Simulation summary

RPBE + transition-state theory with r2SCAN vibrations run on Al8Mo3 (C2/m), 0.2 at.% excess Mo, cell with β = 101° (remark: the same calculation in r2SCAN missed its lab check on diffusion in compounds; a lower path may exist) finished: local Arrhenius slope at 300 °C, as an activation energy, of the net-transport (not tracer) diffusivity of Mo in the b direction = 2.05 eV, base-10 logarithm of the net-transport diffusion coefficient of molybdenum along [010], as distinct from its tracer value, in cm²/s at 100 °C = -33.2, base-10 logarithm of the net-transport diffusion coefficient of molybdenum along [010], as distinct from its tracer value, in cm²/s at 300 °C = -23.5, base-10 logarithm of the net-transport diffusion coefficient of molybdenum along [010], as distinct from its tracer value, in cm²/s at 400 °C = -20.8
PBEsol + transition-state theory with r2SCAN vibrations run on Al5Mo (R-3c), 0.2 at.% excess Mo (remark: the same calculation in r2SCAN missed its lab check on diffusion in compounds; a lower path may exist) finished: local Arrhenius slope −kB ∂ln D/∂(1/T) at 300 °C for net-transport, non-tracer D of Mo within the basal plane = 2.11 eV, log10 D of Mo (D in cm²/s, net transport, not tracer) at 100 °C, perpendicular to the c axis = -32.4, log10 D of Mo (D in cm²/s, net transport, not tracer) at 300 °C, perpendicular to the c axis = -22.4, log10 D of Mo (D in cm²/s, net transport, not tracer) at 400 °C, perpendicular to the c axis = -19.7